DFT results

compound  symmetry  system  method  result
Sr2CaO3  P-3m1  N substituting for O (next to 3 Ca and 3 Sr), under -2.4% of biaxial strain in the (0001) plane ({111} on the underlying cubic axes), 16.7% N  PBE  net spin magnetisation per cell 1 μ_B
VWTa2Ge2Si6  I4mm  -  PBEsol  heat of formation -0.41 eV atom⁻¹